{"compound": "CuAu(101) on ZrO2(101) (tetragonal zirconia structure)", "method": "r²SCAN+rVV10", "vertical distance across the interface [Å]": 2.01}
{"compound": "CuZn (110) on a TiO2 (110) (brookite structure) substrate", "method": "r²SCAN+rVV10", "vertical distance across the interface [Å]": 2.08}
{"compound": "TiN (001) on a MgO (110) (rock salt type) substrate", "method": "r²SCAN+rVV10", "vertical distance across the interface [Å]": 2.20}
{"compound": "Ni (001) on a Ga2O3 (100) (β-gallia structure) substrate", "method": "r²SCAN+rVV10", "vertical distance across the interface [Å]": 2.07}
{"compound": "Ir(001) on BaO(001) (rock salt structure)", "method": "r²SCAN+rVV10", "vertical distance across the interface [Å]": 2.21}
{"compound": "Os(0001) on HfO2(001) (tetragonal zirconia structure)", "method": "r²SCAN+rVV10", "vertical distance across the interface [Å]": 1.89}
{"compound": "Zn (0001) on a ZrO2 (001) (baddeleyite structure) substrate", "method": "r²SCAN+rVV10", "vertical distance across the interface [Å]": 2.17}
{"compound": "W (110) on a MgSiN2 (010) (β-NaFeO2 type) substrate", "method": "r²SCAN+rVV10", "vertical distance across the interface [Å]": 1.89}
{"compound": "Sb(0001) on Ta3N5(110) (pseudobrookite structure)", "method": "r²SCAN+rVV10", "vertical distance across the interface [Å]": 2.44}
{"compound": "Cu (111) on a HfO2 (001) (tetragonal zirconia structure) substrate", "method": "r²SCAN+rVV10", "vertical distance across the interface [Å]": 2.06}
{"compound": "In(101) on MgGa2O4(001) (spinel structure)", "method": "r²SCAN+rVV10", "vertical distance across the interface [Å]": 2.77}
{"compound": "Pd (111) on a C (110) (diamond structure) substrate", "method": "r²SCAN+rVV10", "vertical distance across the interface [Å]": 1.85}
{"compound": "Au (001) on a ZrO2 (001) (baddeleyite structure) substrate", "method": "r²SCAN+rVV10", "vertical distance across the interface [Å]": 2.04}
{"compound": "RuAl (110) on a HfO2 (100) (polar orthorhombic hafnia structure) substrate", "method": "r²SCAN+rVV10", "vertical distance across the interface [Å]": 1.61}
{"compound": "Sc (0001) on an AlF3 (11−20) (rhombohedral trifluoride type) substrate", "method": "r²SCAN+rVV10", "remark": "the interface didn't stay intact", "vertical distance across the interface [Å]": 1.01}
{"compound": "Os (0001) on an Al2SiO5 (101) (andalusite type) substrate", "method": "r²SCAN+rVV10", "vertical distance across the interface [Å]": 1.99}
{"compound": "Au (001) on an AlN (10−10) (wurtzite type) substrate", "method": "r²SCAN+rVV10", "vertical distance across the interface [Å]": 2.12}
{"compound": "TiAl(101) on CaO(001) (rock salt structure)", "method": "r²SCAN+rVV10", "vertical distance across the interface [Å]": 2.43}
{"compound": "In (101) on a BaF2 (111) (fluorite type) substrate", "method": "r²SCAN+rVV10", "vertical distance across the interface [Å]": 2.77}
{"compound": "Cu (001) on a CaMoO4 (001) (scheelite type) substrate", "method": "r²SCAN+rVV10", "vertical distance across the interface [Å]": 1.95}
{"compound": "W (110) on a Sr-terminated SrZrO3 (101) (orthorhombic perovskite type) substrate", "method": "r²SCAN+rVV10", "vertical distance across the interface [Å]": 2.34}
{"compound": "Pb (001) on a Mg2SiO4 (100) (olivine type) substrate", "method": "r²SCAN+rVV10", "vertical distance across the interface [Å]": 2.51}
{"compound": "Ni (111) on a MgAl2O4 (001) (spinel type) substrate", "method": "r²SCAN+rVV10", "vertical distance across the interface [Å]": 2.28}
{"compound": "Ti (0001) on a ZnF2 (110) (rutile type) substrate", "method": "r²SCAN+rVV10", "vertical distance across the interface [Å]": 1.19}
{"compound": "Ir (001) on a MgO (001) (rock salt type) substrate", "method": "r²SCAN+rVV10", "vertical distance across the interface [Å]": 2.42}
{"compound": "Al (001) on a BaF2 (111) (fluorite type) substrate", "method": "r²SCAN+rVV10", "vertical distance across the interface [Å]": 1.78}
{"compound": "TiAl(101) on CaZrO3(001) (orthorhombic perovskite structure)", "method": "r²SCAN+rVV10", "vertical distance across the interface [Å]": 1.31}
{"compound": "Nb (110) on a Mo-terminated Mo2B (001) (CuAl2 type) substrate", "method": "r²SCAN+rVV10", "vertical distance across the interface [Å]": 2.28}
{"compound": "Cu3Au (111) on a BN (0001) (layered boron nitride structure) substrate", "method": "r²SCAN+rVV10", "vertical distance across the interface [Å]": 3.37}
{"compound": "Ta (110) on a ZrO2 (001) (baddeleyite structure) substrate", "method": "r²SCAN+rVV10", "vertical distance across the interface [Å]": 1.38}
{"compound": "Ir (111) on an InTaO4 (010) (wolframite type) substrate", "method": "r²SCAN+rVV10", "vertical distance across the interface [Å]": 2.01}
{"compound": "Cr (110) on a SnO (001) (litharge type) substrate", "method": "r²SCAN+rVV10", "vertical distance across the interface [Å]": 2.43}